Mg2CdHg2S5 [I-4m2]
functional: PBE+D3
effective mass of electrons: 0.15 m_0

Heusler MnNi2Sn(110) surface [Fm-3m], t_film = 8.4 Å
functional: PBEsol
work function φ: 4.52 eV

hexagonal Sc3In [P63/mmc], neutral Sc interstitial, 24-atom cell
functional: PBE
DOS within ~0.4 eV of EF: 1.325 states/eV per atom

S2Se2SnZr [Pm], neutral sulfur-on-selenium antisite defect (next to 2 Sn and 1 Zr), supercell size: 24 atoms, reference: pure elements
functional: PET-OMat-S (machine-learned potential)
remark: doubtful: it includes the strain energy of another functional's geometry
ΔEf: -0.19 eV

B1 CdSe(001) surface, t_film = 17.0 Å
functional: AM05
work function φ: 4.91 eV

GeO8SiSn2 [C2]
functional: PBEsol
lattice parameter along the a axis: 7.041 Å
b-axis lattice constant: 7.027 Å
unit cell dimension c: 7.669 Å

TaMo2CrN4 [P-6m2], neutral Cr vacancy, 32-atom cell, from the pure elements
functional: PBEsol
ΔEf: 2.06 eV

beta-Si3N4 [P63/m]
functional: PBEsol
theoretical widest gap in the density of states around EF: 4.189 eV
theoretical energy of the lowest unoccupied state relative to the highest occupied state: 4.189 eV
measured: Si3N4 (amorphous): band gap = 5.0 eV (approximate value)

Cd5SSe2Te2(11-20) surface [R3m], t_film = 6.7 Å
functional: PBE
EA: 4.09 eV

LaO8Si2Ta [I-4m2]
functional: PBEsol
lattice parameter along the a axis: 6.868 Å
unit cell dimension c: 5.979 Å

Bi2Sb4Se3Te6 [C2/m]
functional: PBE+D3(BJ)
ΔHf: -0.22 eV/atom

SSeTi2 [P-6m2]
functional: PW91
remark: doubtful: it includes the strain energy of another functional's geometry
ΔHf: -1.27 eV/atom